Simulation summary

V_O near the Al2O3/InP(001) interface (In-terminated InP), 0.1 Å into the amorphous Al2O3 from interface 1, the upper cation-terminated (001) face of InP against Al2O3
functional: TASK
remark: one site in one model; a metastable level in HSE06; includes a wider rearrangement of the stack; a lower structure may be missing; the same calculation in HSE06 missed its lab check
transition level above valence band of InP (+2/+1): 0.25 eV

gaseous GaMe3(PMe3), name: trimethyl(trimethylphosphine)gallium
functional: binary-encounter-Bethe (BEB) theory on Hartree-Fock orbitals with an ωB97M-V threshold
remark: this method missed its lab check
peak total electron-impact ionization cross section: 24.6 Å²

alpha-quartz GeO2 (space group P3_121), pair made of Al on the Ge site and Y on the Ge site (Al_Ge–Y_Ge), charge -1, spin 1/2, about C1 symmetry, nucleus: Ge with 4 O at 1.71 to 1.75 Å, 3.58 Å from the atom with the most spin
functional: r²SCAN on HSE06 geometries
quadrupole coupling eQVzz/h of ⁷³Ge: 21.3 MHz
net spin on the atom (in its Voronoi cell): -0.001 electrons

reaction TiCp(NH)Cl3* → Ti(HCl)CpNCl2* on N/Ti-terminated TiN(100)
functional: RPBE//rev-vdW-DF2
remark: this method puts whole depositions too far uphill
reaction energy (each species adsorbed separately): 2.28 eV